1. YScIn2N4 (Pmm2), -2% [001] uniaxial strain: DD-RSH-CAM calculated band-gap energy 2.53 eV